Simulation summary

## α-GeTe (#160), Be dopant on a Ge site
DFT-HSE06 results
distance from the Be atom to its nearest neighbour, Te (charge 0): 2.39 Å
displacement of the Be atom from the lattice site (charge 0): 0.98 Å